When a Ga atom (bonded to 4 O; 2.87 Å from the defect) at an O vacancy holding one H (charge -1; as H on metal; the missing O was bonded to 2 In and 1 Zn; nearest metals In at 2.0 Å, In at 2.1 Å, Zn at 2.4 Å, Ga at 2.8 Å and Ga at 2.9 Å) in glassy InGaZnO4 is calculated with HSE06 on r2SCAN geometries (remark: such values missed their lab check; a learned potential made the glass; metals trap two of the electrons, and in HSE06 such forms are almost never as stable as charge +1; the sign means little, as η is near 1), the C_Q (e²qQ/h) of ⁷¹Ga is -9.2 MHz.
When a Ga atom (bonded to 4 O; 3.76 Å from the defect) at an O vacancy (charge 0; the missing O was bonded to 2 In and 1 Ga; nearest metals Ga at 1.5 Å, In at 1.8 Å, In at 2.5 Å, Ga at 3.4 Å and Zn at 3.5 Å) in amorphous phase of In-Ga-Zn-O with 3:1:2 cation stoichiometry is calculated with LAK on r2SCAN geometries (remark: such values missed their lab check; a learned potential made the glass), the C_Q (e²qQ/h) of ⁷¹Ga is -8.9 MHz.
When a Ga atom (bonded to 4 O; 3.42 Å from the defect) at an O vacancy (charge +2; the missing O was bonded to 2 In and 2 Zn; nearest metals Zn at 2.0 Å, In at 2.4 Å, In at 2.4 Å, Zn at 3.0 Å and Ga at 3.4 Å) in amorphous In-Ga-Zn oxide (In:Ga:Zn = 1:1:2) is calculated with LAK on r2SCAN geometries (remark: such values missed their lab check; a learned potential made the glass; includes a lasting rearrangement of the glass), the C_Q (e²qQ/h) of ⁷¹Ga is -12.2 MHz.
We ran LAK on r2SCAN geometries on a Ga atom (with a share of the trapped electrons; neighbours O at 1.84, 1.94, 2.04 and 2.12 Å; nearest metal In at 2.76 Å; 1.73 Å from the defect) at an O vacancy (charge 0; the missing O was bonded to 3 In and 1 Ga; nearest metals Ga at 1.7 Å, In at 2.0 Å, In at 2.5 Å, In at 2.7 Å and In at 3.2 Å) in amorphous In-Ga oxide (In:Ga = 1:1) (remark: such values missed their lab check; a learned potential made the glass; it may ionize in a larger cell) and found that its C_Q (e²qQ/h) of ⁷¹Ga is 14.0 MHz and its η (EFG) is 0.45.
When a Ga atom (neighbours O at 1.81, 1.83, 1.85 and 1.88 Å; nearest metal In at 3.20 Å; 3.94 Å from the defect) at an O vacancy (charge +2; the missing O was bonded to 3 In and 1 Ga; nearest metals Ga at 2.1 Å, In at 2.4 Å, In at 2.6 Å, Ga at 3.2 Å and In at 3.3 Å) in amorphous indium-gallium oxide (2:1 In:Ga) is calculated with DFT (r2SCAN) (remark: such values missed their lab check; a learned potential made the glass), the C_Q (e²qQ/h) of ⁷¹Ga is -11.1 MHz and the η (EFG) is 0.50.
When a Ga atom (bonded to 4 O; 3.91 Å from the defect) at interstitial H (charge -1; as a hydroxyl; nearest metals Zn at 2.3 Å, Ga at 2.4 Å, Ga at 2.4 Å, In at 2.8 Å and In at 2.9 Å) in amorphous phase of In-Ga-Zn-O with 2:2:1 cation stoichiometry is calculated with LAK on r2SCAN geometries (remark: such values missed their lab check; a learned potential made the glass; it may ionize in a larger cell; metals trap two of the electrons, and in HSE06 such forms are almost never as stable as charge +1; the sign means little, as η is near 1), the C_Q (e²qQ/h) of ⁷¹Ga is -7.9 MHz.
When a Ga atom (bonded to 5 O; 2.65 Å from the defect) at interstitial H (charge -1; as a hydroxyl; nearest metals Zn at 2.2 Å, Ga at 2.5 Å, Ga at 2.7 Å, In at 2.8 Å and Ga at 3.0 Å) in amorphous phase of In-Ga-Zn-O with 1:3:2 cation stoichiometry is calculated with HSE06 on r2SCAN geometries (remark: such values missed their lab check; a learned potential made the glass; it may ionize in a larger cell; metals trap two of the electrons, and in HSE06 such forms are almost never as stable as charge +1; includes a lasting rearrangement of the glass), the C_Q (e²qQ/h) of ⁷¹Ga is 23.4 MHz.
We ran LAK on r2SCAN geometries on a Ga atom (bonded to 4 O at 1.83 to 1.95 Å) in amorphous phase of In-Ga-Zn-O with 1:4:1 cation stoichiometry (no defects, quench #2) (remark: such values missed their lab check; a learned potential made the glass; the sign means little, as η is near 1) and found that its C_Q (e²qQ/h) of ⁷¹Ga is 17.5 MHz.